First-principles data

* SnTiMoSe6 (space group #156): r2SCAN+rVV10 volumetric mass density 5.929 g/cm^3, nearest-neighbor distance averaged over all atoms 2.599 Å, unit cell dimension a 3.594 Å, mean bond length between the Ti site and its 6 nearest neighbours 2.563 Å
* Sn3S3Se2Te (space group #156): r2SCAN+D3(BJ) volumetric mass density 5.333 g/cm^3, nearest-neighbor distance averaged over all atoms 2.669 Å, unit cell dimension a 3.779 Å, length of lattice vector c 18.57 Å, avg. 1NN shell distance (Sn site) 2.644 Å
* C18H10F2N2O4 (space group #14): rVV10 volumetric mass density 1.689 g/cm^3, nearest-neighbor distance averaged over all atoms 1.185 Å, unit cell dimension a 12.01 Å, b-axis length 3.691 Å, length of lattice vector c 17.88 Å, lattice parameter β (conventional cell) 117.8 deg
* L12 CrPt3 (space group Pm-3m), -3% biaxial strain in the (110) plane: PBEsol volumetric mass density 18.89 g/cm^3, nearest-neighbor distance averaged over all atoms 2.648 Å, shortest bond length from Pt to its first coordination sphere 2.648 Å, maximum distance from Pt to its first-shell neighbors 2.826 Å, out-of-plane strain ε⊥ for the (110) orientation 3.527 %
* FeSi (space group #194), starting prototype: NiAs: PBEsol volumetric mass density 6.352 g/cm^3, nearest-neighbor distance averaged over all atoms 2.336 Å, unit cell dimension a 2.697 Å, length of lattice vector c 6.966 Å, shortest interatomic distance involving Fe 2.336 Å [observed: FeSi (P213): density 6.17 g/cm³]
* CdCu7S5Se3 (space group #156): r2SCAN volumetric mass density 5.164 g/cm^3, nearest-neighbor distance averaged over all atoms 2.276 Å, unit cell dimension a 3.765 Å, length of lattice vector c 25.00 Å, mean bond length between the Cu site and its 4 nearest neighbours 2.300 Å
* Co8Fe4AlSi3 (space group #221), ε_biax = -1.5% in the (001) plane: PBEsol volumetric mass density 7.827 g/cm^3, nearest-neighbor distance averaged over all atoms 2.388 Å, shortest bond length from Fe to its first coordination sphere 2.371 Å, maximum distance from Fe to its first-shell neighbors 2.419 Å, out-of-plane strain ε⊥ for the (001) orientation 2.229 %
* HgSnZnSe3 (space group #156): PBEsol volumetric mass density 7.730 g/cm^3, nearest-neighbor distance averaged over all atoms 2.763 Å, unit cell dimension a 3.967 Å, length of lattice vector c 9.796 Å, mean bond length between the Hg site and its 6 nearest neighbours 2.883 Å